We ran r²SCAN ΔSCF on r²SCAN+rVV10 geometries on an S atom (bonded to H and C, and to Al of the surface; accepting an H bond from O, donating an H bond to O) of intact adsorbed EtSH on α-Al2O3(1-102) after hydroxylation, with 4.1 OH/nm² in terminal and 4.1 OH/nm² in bridging positions (adsorbed at an areal density of 0.82/nm²) (remark: not checked against measurements; at best metastable, as a reacted form is lower) and found that its shift in sulfur 2p3/2 binding energy from that of sulfur bonded to hydrogen and carbon in ethanethiol vapour is -1.37 eV, its initial-state part of the S 2p3/2 shift (relative to S bonded to H and C in gaseous EtSH) is 0.16 eV and its final-state (screening) part of the S 2p3/2 shift (relative to S bonded to H and C in gaseous EtSH) is -1.53 eV.

When an S atom (in C4H9S; bonded to C, and to Zr of the surface; accepting an H bond from O) of reacted BuSH (split into C4H9S (on Zr) and H (on O)) on clean (-111) face of ZrO2 in the monoclinic phase (adsorbed at an areal density of 0.75/nm²) is calculated with HSE06 ΔSCF on r²SCAN+rVV10 geometries (remark: not checked against measurements; other products may be lower), the core-level S 2p3/2 binding-energy shift (relative to S bonded to H and C in gaseous BuSH) is -2.67 eV.